Al8P7As (space group R3m, #160), neutral Al vacancy defect (v_Al) (site 5 of 8), 48-atom cell | DFT (PBE) | mean outward displacement of first-shell atoms from the defect site -0.006 Å | maximum host-atom displacement Δr_max 0.040 Å
IrTiO4 (space group Cmmm, #65), neutral O vacancy defect (v_O) (next to 2 Ir and 1 Ti), 24-atom cell | r2SCAN meta-GGA | mean outward displacement of first-shell atoms from the defect site -0.048 Å | maximum host-atom displacement Δr_max 0.097 Å